Computed values

* formation of Si(SiH3)3(OP(O)(OH)2) and HBr from H3PO4 and SiBr(SiH3)3 in water, 1 mol dm⁻³ in pure water, undissociated forms, no explicit solvent: PBE0-D3(BJ)/SMD//B3LYP-D4 (remark: checked against only a few measurements) change in Gibbs energy on reaction at 25 °C 34.2 kJ mol⁻¹
* aqueous cleavage of the Si-O bond of Si(OSi(OH)3)F2-OSi(OH)3 (a cluster model of SiO2) by water, +3 explicit H2O, pure H2O, associative: PBE0-D3(BJ)/SMD//B3LYP-D4 (remark: this method missed its lab check; the change with temperature is unreliable) decadic logarithm of the Eyring–Polanyi rate per bond in s⁻¹ at 80 °C in neat water 6.1, decadic logarithm of the Eyring–Polanyi rate per bond in s⁻¹ at 160 °C in neat water 5.6
* a-SiCN:H with 39 at.% H (modeled as Si36N22C28H54), one N2 molecule, static structure, most stable location in one simulation box, center-to-nearest-atom distance in undisturbed glass: 2.75 Å, shortest contact: N···H 2.67 Å: r2SCAN+rVV10 (remark: the glass is a bond-switching model) largest harmonic wavenumber of the guest species with the host immobilized 2490 cm^-1, 2nd highest harmonic vibrational wavenumber of the guest in the rigid glass 90 cm^-1, 3rd highest harmonic frequency of the guest (host atoms fixed) 70 cm^-1
* polar orthorhombic (Pca21) HfO2 with Sn on 18.8% of the cation sites, zero stress, single Hf26Sn6O64 SQS, homogeneous polarization switching via Pbcm, O ions crossing the cation planes: r2SCAN+rVV10 (remark: this method missed its lab check; real films switch at far lower fields) homogeneous-switching coercive field from the path's steepest slope, forward 16.4 MV/cm, intrinsic E_c from the steepest slope of the path (backward) 16.4 MV/cm
* gas-phase reaction Al(OMe)3 → Al(OMe)2 + OMe: r2SCAN-D4//PBE0-D3(BJ) (remark: not checked against measurements) enthalpy of bond dissociation at 298 K 443.5 kJ mol⁻¹
* amorphous GaZnO_x (Ga/Zn = 1/5), Zn atom (bonded to 4 O at 1.96 to 2.10 Å), undefected host, quenched structure no. 1: DFT-r2SCAN (remark: such values missed their lab check; a learned potential made the glass) zinc-67 quadrupolar coupling C_Q 26.4 MHz, asymmetry parameter of the nuclear quadrupole interaction 0.11
* gas-phase ion-pair formation e⁻ + ZnEt(tBu) → ZnEt⁻ + tBu⁺ + e⁻: B2GP-PLYP-D3(BJ)//ωB97X-D3(BJ) (remark: not checked against measurements) thermodynamic threshold energy at 0 K 8.45 eV
* bridged organosilica glass (SiCOH) with 25% CH2 and 75% O bridges (simulated as Si32C16O48H32), reaction Si-C + NH3 → Si-NH2 + H-C of one molecule with one Si-C bond, attack at the Si of one SiO2C2 unit, 1.87 Å bond taken as typical, leaving C attached to 2 H and 2 Si at 109°, 110° and 111° to this bond: PBE0-D3(BJ) on r2SCAN+rVV10 geometries (remark: the same calculation in r2SCAN+rVV10 missed its lab check on reaction energies; the glass is a bond-switching model) energy change on reaction, starting from the free gas and the gas-free glass (negative when favoured) 0.14 eV
* H3PO4-promoted Si–N hydrolysis of SiH3-NHSiH3 (H-rich nitride/polysilazane cluster model) in water, with 3 extra explicit water molecules and 1 M etchant, via an associative route: LC-ωPBE-D3(BJ)/SMD//B3LYP-D4 (remark: this method missed its lab check) G_rel of the reactant complex (RC) at 25 °C, with the infinitely separated reactants set to zero 31.0 kJ mol⁻¹, Gibbs energy of activation Δ‡G for TS1 measured from the isolated reactants (formation of the Si-O bond, 25 °C) 48.9 kJ mol⁻¹, G(adduct intermediate) − G(separated reactants) at 25 °C 23.7 kJ mol⁻¹, relative Gibbs energy of the post-reaction complex (25 °C, separated reactants as zero) -17.7 kJ mol⁻¹
* β-Si3N4 in #176, Mg at the Si position, charge-state-specific ground-state geometry: DFT-HSE06 (remark: the supercell may bias an open shell's anisotropy; not checked against measurements) formation energy change ΔE_form of the defect in charge state 0 for a -1.5% hydrostatic change in cell volume 248 meV, formation energy change ΔE_form of the defect in charge state 0 for a +1.5% hydrostatic change in cell volume -250 meV, change in defect formation energy at -2% biaxial strain in the (001) plane for charge state 0 497 meV, change in defect formation energy at +2% biaxial strain in the (001) plane for charge state 0 -576 meV, change in defect formation energy at -1% strain under uniaxial stress along [100] for charge state 0, most favorable orientation 3 meV, change in defect formation energy at +1% strain under uniaxial stress along [100] for charge state 0, most favorable orientation -164 meV
* silanol-terminated SiO2 (α-cristobalite, (101) face) with 4.9 single ≡Si–OH sites per nm², N atom (bonded to 3 C and Al) of intact adsorbed AlH3(NEtMe2), adsorbed at an areal density of 0.61/nm²: r2SCAN on r2SCAN+rVV10 geometries ground-state partial charge on N from Bader analysis -1.22 e, Bader charge of N with the core hole (hole charge included) -1.20 e, Bader electrons gained by the adsorbate upon core-hole creation (overestimates the charge transfer) 0.07
* aqueous conversion of [SnCl2(OH)]⁻ (trigonal pyramidal, singlet) to [SnCl2(OH)(H2O)]⁻ (seesaw, singlet), reaction balanced with liquid water: ωB97M-V/SMD//B3LYP-D4 with no outer waters (remark: not checked against measurements) standard Gibbs free energy change at 25 °C 33.4 kJ mol⁻¹
* thermal atomic layer deposition of Rh on Rh(111) from Rh(acac)(CO)2 and CH3OH, with the metal precursor dosed first, doses: 10 Pa for 2 s then 100 Pa for 10 s, with 5 s purges, acac: acetylacetonate: a mean-field microkinetic model on rev-vdW-DF2 (worse than guessing on published processes) (remark: this model missed its lab check; the model has no sink for the precursor's carbon, so any that stays limits growth; saturation is unsure, as dense layers rebuild the surface; no growth of Rh, with solid C favoured; that may be false, as this functional puts deposition too far uphill; not yet steady) net Rh loading per cycle at T = 100 °C 0.013 atoms/nm²
* TiSi2 in #70, P interstitial defect, P_Si plus the kicked-out Si atom, p_P2 = 1 bar, competing compounds not considered: PBEsol on rescaled r2SCAN geometries (remark: not checked against measurements; a lower, broken-up form of the interstitial isn't counted) base-10 logarithm of the solid solubility of phosphorus at 100 °C in atoms per matrix atom -19.2, base-10 logarithm of the solid solubility of phosphorus at 400 °C in atoms per matrix atom -12.4, base-10 logarithm of the solid solubility of phosphorus at 800 °C in atoms per matrix atom -9.2
* Mo (110), bare, reaction HfCl4 → HfCl3* + Cl* at a full inhibitor layer of 3-hexyne (bound by hexyne → C6H9* + ½ H2; 3.3 per nm²), less one molecule per cell,, 1.54 nm² periodic slab model: optB88-vdW//r2SCAN+rVV10 (remark: not checked against measurements) final-state energy with products adsorbed, relative to reactants at infinite separation -1.73 eV
* Cl-terminated Si(001)-(2×1), reaction H2(g) + Cl* → H* + HCl(g) (exchange with a surface group; the two bonds swap partners) at a surface Ge atom next to Ge, 2.36 nm² simulation cell: r2SCAN+rVV10 (remark: not checked against measurements) binding energy before reaction (negative if bound) -0.03 eV, E(separated products) − E(separated reactants) 0.53 eV, reaction energy from separated reactants to adsorbed products, before desorption 0.33 eV, desorption energy of the gaseous product 0.20 eV